Formula & Space group & Functional & Result \\
\hline
AlIn3O4 & Amm2 & MACE-MPA-0+D3(BJ) (machine-learned potential) & Hill shear modulus 24.55 GPa; VRH Young's modulus 67.42 GPa; highest zone-center phonon frequency of the computed cell 566.7 cm-1; energy relative to the composition-weighted average of InO and AlO in their I4/mmm forms -8.159 meV/atom; Poisson's ratio (Hill) 0.373; longitudinal sound velocity vl (polycrystalline) 4.780 km s⁻¹ \\
ZrIrAs & Imm2 & SevenNet-l3i5 (machine-learned potential) & Hill shear modulus 32.41 GPa; VRH Young's modulus 91.08 GPa; Poisson's ratio (Hill) 0.405; longitudinal sound velocity vl (polycrystalline) 4.269 km s⁻¹; polycrystalline transverse sound velocity 1.706 km s⁻¹; Debye temperature from elastic wave velocities 220.3 K \\